When a Ga atom (bonded to 4 O; 3.66 Å from the defect) at interstitial H (charge -1; as a hydroxyl; nearest metals Zn at 2.4 Å, Zn at 2.5 Å, Ga at 2.5 Å, Ga at 2.5 Å and In at 2.8 Å) in amorphous InGaZnO4 is calculated with HSE06 on r2SCAN geometries (remark: such values missed their lab check; a learned potential made the glass; metals trap two of the electrons, and in HSE06 such forms are almost never as stable as charge +1), the ⁷¹Ga quadrupolar coupling constant C_Q is -13.8 MHz.
We ran HSE06 on r2SCAN geometries on a Ga atom (bonded to 4 O; 3.35 Å from the defect) at an O vacancy holding two H (charge 0; as two H on metals; the missing O was bonded to 1 In and 2 Ga; nearest metals Ga at 2.1 Å, Ga at 2.4 Å, In at 2.5 Å, Ga at 2.9 Å and Ga at 3.3 Å) in amorphous multicomponent oxide with In, Ga and Zn cations in a mole ratio of 1:4:1 (remark: such values missed their lab check; a learned potential made the glass; the sign means little, as η is near 1) and found that its ⁷¹Ga quadrupolar coupling constant C_Q is 18.6 MHz.
When a Ga atom (bonded to 5 O; 3.55 Å from the defect) at an O vacancy holding one H (charge +1; as H on metal; the missing O was bonded to 3 Ga and 1 Zn; nearest metals Ga at 1.8 Å, Ga at 2.2 Å, Ga at 2.3 Å, Zn at 2.3 Å and Ga at 2.9 Å) in amorphous multicomponent oxide with In, Ga and Zn cations in a mole ratio of 1:3:2 is calculated with HSE06 on r2SCAN geometries (remark: such values missed their lab check; a learned potential made the glass; the sign means little, as η is near 1), the ⁷¹Ga quadrupolar coupling constant C_Q is -5.7 MHz.
When a Ga atom (bonded to 4 O; 3.69 Å from the defect) at an O vacancy holding one H (charge -1; as H on metal; the missing O was bonded to 3 In and 1 Ga; nearest metals Ga at 2.3 Å, In at 2.3 Å, In at 2.4 Å, In at 2.5 Å and Zn at 3.1 Å) in amorphous multicomponent oxide with In, Ga and Zn cations in a mole ratio of 1:2:1 is calculated with LAK on r2SCAN geometries (remark: such values missed their lab check; a learned potential made the glass; it may ionize in a larger cell; metals trap two of the electrons, and in HSE06 such forms are almost never as stable as charge +1; includes a lasting rearrangement of the glass), the ⁷¹Ga quadrupolar coupling constant C_Q is 16.3 MHz.
We ran LAK on r2SCAN geometries on a Ga atom (bonded to 4 O at 1.85 to 1.90 Å) in amorphous multicomponent oxide with In, Ga and Zn cations in a mole ratio of 3:1:2 (no defects, quench #6) (remark: such values missed their lab check; a learned potential made the glass) and found that its ⁷¹Ga quadrupolar coupling constant C_Q is 14.4 MHz.
We ran r²SCAN on a Ga atom (bonded to 5 O at 1.92 to 1.99 Å) (the lower in coupling of 2 such) in amorphous Ga2O3 (no defects, quench #2) (remark: such values missed their lab check; a learned potential made the glass) and found that its ⁷¹Ga quadrupolar coupling constant C_Q is -13.7 MHz and its electric field gradient asymmetry parameter is 0.69.
We ran r2SCAN with semicore states on a Ga atom (bonded to 4 O at 1.81 to 1.88 Å) in amorphous InGaO_x (In/Ga = 1/1) (no defects, quench #1) (remark: such values missed their lab check; a learned potential made the glass) and found that its ⁷¹Ga quadrupolar coupling constant C_Q is 16.2 MHz.
When a Ga atom (bonded to 4 O; 3.34 Å from the defect) at an O vacancy (charge +2; the missing O was bonded to 2 Ga and 2 Zn; nearest metals Ga at 2.2 Å, Ga at 2.4 Å, Zn at 2.5 Å, Zn at 2.7 Å and Ga at 3.0 Å) in amorphous GaZnO_x (Ga/Zn = 5/1) is calculated with HSE06 on r2SCAN geometries (remark: such values missed their lab check; a learned potential made the glass; includes a lasting rearrangement of the glass), the ⁷¹Ga quadrupolar coupling constant C_Q is 16.0 MHz.
When a Ga atom (bonded to 4 O; 3.11 Å from the defect) at an O vacancy (charge 0; the missing O was bonded to 3 In and 1 Ga; nearest metals In at 1.9 Å, In at 2.2 Å, In at 2.5 Å, Ga at 3.1 Å and Ga at 3.5 Å) in amorphous InGaO_x (In/Ga = 3/1) is calculated with r²SCAN (remark: such values missed their lab check; a learned potential made the glass; it may ionize in a larger cell; includes a lasting rearrangement of the glass), the ⁷¹Ga quadrupolar coupling constant C_Q is 16.1 MHz and the electric field gradient asymmetry parameter is 0.80.
When a Ga atom (bonded to 4 O at 1.82 to 1.90 Å) in amorphous In-Ga-Zn oxide (In:Ga:Zn = 3:1:1) (defect-free, quenched sample 3) is calculated with LAK on r2SCAN geometries (remark: such values missed their lab check; a learned potential made the glass), the ⁷¹Ga quadrupolar coupling constant C_Q is 29.9 MHz.
When a Ga atom (bonded to 4 O; 3.02 Å from the defect) at an O vacancy holding one H (charge +1; as H on metal; the missing O was bonded to 3 In; nearest metals In at 2.0 Å, In at 2.2 Å, In at 2.2 Å, Ga at 3.0 Å and Zn at 3.1 Å) in amorphous In-Ga-Zn oxide (In:Ga:Zn = 4:2:3) is calculated with LAK on r2SCAN geometries (remark: such values missed their lab check; a learned potential made the glass), the ⁷¹Ga quadrupolar coupling constant C_Q is 13.0 MHz.
When a Ga atom (bonded to 4 O; 3.23 Å from the defect) at interstitial H (charge -1; as H on metal; nearest metals Zn at 1.7 Å, Zn at 2.0 Å, Zn at 2.2 Å, Zn at 3.0 Å and Ga at 3.2 Å) in amorphous GaZnO_x (Ga/Zn = 1/5) is calculated with LAK on r2SCAN geometries (remark: such values missed their lab check; a learned potential made the glass; usually not the lowest form at this charge), the ⁷¹Ga quadrupolar coupling constant C_Q is 15.3 MHz.
We ran r²SCAN on a Ga atom (bonded to 5 O; 3.71 Å from the defect) at an O vacancy holding two H (charge 0; as two H on metals; the missing O was bonded to 3 Ga; nearest metals Ga at 2.0 Å, Ga at 2.0 Å, Ga at 2.5 Å, Ga at 3.2 Å and Ga at 3.6 Å) in amorphous InGaO_x (In/Ga = 1/5) (remark: such values missed their lab check; a learned potential made the glass) and found that its ⁷¹Ga quadrupolar coupling constant C_Q is -22.0 MHz and its electric field gradient asymmetry parameter is 0.37.
When a Ga atom (bonded to 5 O; 2.58 Å from the defect) at interstitial H (charge +1; as a hydroxyl; nearest metals Ga at 2.6 Å, Zn at 2.6 Å, Ga at 2.6 Å, Ga at 2.9 Å and Ga at 3.3 Å) in amorphous multicomponent oxide with In, Ga and Zn cations in a mole ratio of 2:3:1 is calculated with r²SCAN (remark: such values missed their lab check; a learned potential made the glass; the sign means little, as η is near 1), the ⁷¹Ga quadrupolar coupling constant C_Q is -18.7 MHz and the electric field gradient asymmetry parameter is 0.90.
We ran LAK on r2SCAN geometries on a Ga atom (bonded to 4 O; 3.72 Å from the defect) at an O vacancy holding one H (charge +1; as H on metal; the missing O was bonded to 2 Ga and 1 Zn; nearest metals Ga at 1.8 Å, Zn at 2.2 Å, Ga at 2.8 Å, Ga at 3.1 Å and Ga at 3.3 Å) in amorphous GaZnO_x (Ga/Zn = 2/1) (remark: such values missed their lab check; a learned potential made the glass; the sign means little, as η is near 1) and found that its ⁷¹Ga quadrupolar coupling constant C_Q is 21.2 MHz.
When a Ga atom (bonded to 4 O at 1.81 to 1.88 Å) in amorphous In-Ga-Zn oxide (In:Ga:Zn = 2:1:1) (defect-free, quenched sample 2) is calculated with HSE06 on r2SCAN geometries (remark: such values missed their lab check; a learned potential made the glass; the sign means little, as η is near 1), the ⁷¹Ga quadrupolar coupling constant C_Q is -15.5 MHz.
We ran LAK on r2SCAN geometries on a Ga atom (bonded to 5 O; 2.71 Å from the defect) at an O vacancy holding two H (charge 0; as two H on metals; the missing O was bonded to 2 In and 1 Zn; nearest metals In at 2.0 Å, Zn at 2.3 Å, In at 2.4 Å, Ga at 2.8 Å and Ga at 3.4 Å) in amorphous multicomponent oxide with In, Ga and Zn cations in a mole ratio of 3:2:1 (remark: such values missed their lab check; a learned potential made the glass) and found that its ⁷¹Ga quadrupolar coupling constant C_Q is -25.0 MHz.
When a Ga atom (bonded to 4 O; 3.77 Å from the defect) at interstitial H (charge +1; as a hydroxyl; nearest metals Ga at 2.5 Å, Ga at 2.5 Å, Ga at 2.7 Å, Ga at 3.3 Å and Ga at 3.5 Å) in amorphous InGaO_x (In/Ga = 1/2) is calculated with HSE06 on r2SCAN geometries (remark: such values missed their lab check; a learned potential made the glass), the ⁷¹Ga quadrupolar coupling constant C_Q is -12.6 MHz.